Simulation summary

Mn in Fm-3m, started as fcc; DFT (PBEsol); density of states at the Fermi level: 1.451 states/eV per atom; mean Fermi velocity: 4.147 10⁵ m/s
TaNb in Cmmm, on the lattice of TaMo; DFT (r2SCAN); density of states at the Fermi level: 1.247 states/eV per atom; mean Fermi velocity: 5.820 10⁵ m/s; shear modulus (Hill average): 54.39 GPa; Young's modulus (Hill average): 152.1 GPa; Poisson's ratio (Hill average): 0.398; longitudinal speed of sound in a polycrystal: 4.851 km/s
Ta4RuCo in P4/mmm; DFT (r2SCAN); density of states at the Fermi level: 0.627 states/eV per atom; spin polarisation near the Fermi level: 47.32 %; largest spin moment on one atom: 1.081 μB
PNbSe4 in Cmmm; RPBE; density of states at the Fermi level: 0.379 states/eV per atom
infinite-layer FeCaO2 in P4/mmm, on the lattice of CaCuO2; WC; density of states at the Fermi level: 0.463 states/eV per atom; mean Fermi velocity: 3.473 10⁵ m/s; spin polarisation near the Fermi level: -65.81 %; largest spin moment on one atom: 2.840 μB
ErNbC2 in R-3m; DFT (r2SCAN); density of states at the Fermi level: 1.438 states/eV per atom; mean Fermi velocity: 1.024 10⁵ m/s; spin polarisation near the Fermi level: -90.21 %; largest spin moment on one atom: 2.948 μB
Ni3PtGe4 in Pm; vdW-DF-cx; density of states at the Fermi level: 0.364 states/eV per atom
Ni3Co2Fe in C2/m, at 20 GPa; WC; density of states at the Fermi level: 1.051 states/eV per atom; spin polarisation near the Fermi level: -64.78 %; largest spin moment on one atom: 2.521 μB
Mg3Al4 in C2/m; rev-vdW-DF2; density of states at the Fermi level: 0.385 states/eV per atom
BiVO4 in P-4m2; DFT (PBE); density of states at the Fermi level: 0.166 states/eV per atom
RuNiGa2 in P4/mmm; DFT (PBEsol); density of states at the Fermi level: 0.348 states/eV per atom; mean Fermi velocity: 5.475 10⁵ m/s
Ga2PtRu in P4/mmm; DFT (LDA); density of states at the Fermi level: 0.258 states/eV per atom; mean Fermi velocity: 7.580 10⁵ m/s
VLu in R-3m; DFT (PBEsol) (remark: not the ground state); density of states at the Fermi level: 1.488 states/eV per atom; mean Fermi velocity: 2.792 10⁵ m/s; spin polarisation near the Fermi level: 26.93 %; largest spin moment on one atom: 1.530 μB
SnAgNi2 in Fm-3m; DFT (r2SCAN); density of states at the Fermi level: 0.529 states/eV per atom; mean Fermi velocity: 6.658 10⁵ m/s
NbTiCaBaO6 in P4mm, at 10 GPa; LAK; density of states at the Fermi level: 0.206 states/eV per atom
GaAs in P63/mmc; PBE+D3(BJ); density of states at the Fermi level: 0.402 states/eV per atom; mean Fermi velocity: 8.532 10⁵ m/s; energy relative to the zinc blende structure: 285.5 meV/atom